Simulation summary

orthorhombic W4TaAl (Cmmm, #65) by DFT-HSE06 -> formation energy 0.0 eV/atom
tetragonal Sn8Au2PdNi (I4/mmm, #139) by DFT (LDA) (remark: doubtful: it includes the strain energy of another functional's geometry) -> formation energy -0.2 eV/atom
Mg3PdGa2Al3 (P-62m) by r2SCAN+SOC -> formation energy -0.3 eV/atom
Mo3Ir2Cu3 (Amm2) by DFT-PBEsol -> formation energy 0.1 eV/atom
MnFe2Pd (I4/mmm) by DFT-PBEsol (remark: not the ground state) -> formation energy 0.2 eV/atom
trigonal Zn2Cu2MgSr (P-3m1, #164) by r2SCAN+rVV10 -> formation energy -0.2 eV/atom
TiMoNiAl (F-43m) by DFT (LDA) -> formation energy -0.2 eV/atom
orthorhombic Zn2SeTe (Pmmn, #59) by vdW-DF3-opt1 (remark: doubtful: it includes the strain energy of another functional's geometry) -> formation energy -0.3 eV/atom
tetragonal AlCuAg2 (P4mm, #99) by DFT-HSE06 (remark: doubtful: it includes the strain energy of another functional's geometry) -> formation energy -0.1 eV/atom
Ni2InSn (P4/mmm) by DFT-PBEsol -> formation energy -0.1 eV/atom
hexagonal AlRbPH (P63mc, #186) by DFT-PBEsol -> formation energy -0.5 eV/atom
monoclinic PtCaBaO3 (C2/m, #12) by MACE-MPA-0 (machine-learned potential) -> formation energy -2.1 eV/atom
hexagonal Cu5Au (P-62m, #189) by PET-OMat-S (machine-learned potential) -> formation energy 0.0 eV/atom
orthorhombic ZnCuAuRh (Pmmm, #47) by DFT-PBEsol -> formation energy -0.2 eV/atom
orthorhombic AgAsSe (Pnma, #62) by SOGGA -> formation energy 0.0 eV/atom
In5GaSe3S3 (P3m1) by DFT (LDA) (remark: doubtful: it includes the strain energy of another functional's geometry) -> formation energy -0.5 eV/atom
rhombohedral In3BP4 (R3m, #160) by AM05 (remark: doubtful: it includes the strain energy of another functional's geometry) -> formation energy 0.1 eV/atom
orthorhombic Pd2Nb (Immm, #71) by r2SCAN+rVV10 -> formation energy -0.4 eV/atom
cubic sodium hexafluoroniobate (Fm-3m, #225) by SevenNet-0 (machine-learned potential) -> formation energy -3.0 eV/atom
trigonal Ca2PH (P-3m1, #164) by RPA@r2SCAN -> formation energy -0.7 eV/atom
hexagonal TaSi (P-6m2, #187) by DFT-r2SCAN -> formation energy -0.2 eV/atom
tetragonal Ag3PdLa4 (P4/mmm, #123) by AM05 (remark: doubtful: it includes the strain energy of another functional's geometry) -> formation energy -0.3 eV/atom
tetragonal NbCsRb2Se4 (I-42m, #121) by SevenNet-0 (machine-learned potential) (remark: doubtful: it relaxed to a cell whose proportions differ from the given one's by over 8%) -> formation energy -1.1 eV/atom
rhombohedral Mg2SiGeSe6 (R3, #146) by DFT-HSE06 -> formation energy -0.6 eV/atom
orthorhombic CdAu2SiSe2Te2 (Fmm2, #42) by DFT-r2SCAN -> formation energy -0.2 eV/atom
MnAu2 (I4/mmm) by DFT-HSE06 -> formation energy -0.3 eV/atom
orthorhombic Cd3Mg2S5 (Imm2, #44) by DFT (LDA) (remark: doubtful: it includes the strain energy of another functional's geometry) -> formation energy -1.0 eV/atom
Sc3AlN (Cmmm) by TM -> formation energy -1.0 eV/atom
tetragonal Pt8NbTa (P4/m, #83) by r2SCAN+SOC -> formation energy -0.6 eV/atom
W4Si3Ge (C2/m) by r2SCAN+rVV10 (remark: doubtful: it includes the strain energy of another functional's geometry) -> formation energy 0.1 eV/atom
tetragonal BiZnBaF (P4/nmm, #129) by PBEsol+D3 -> formation energy -1.8 eV/atom
trigonal Hg2SSe (P3m1, #156) by PET-OMat-S (machine-learned potential) -> formation energy -0.2 eV/atom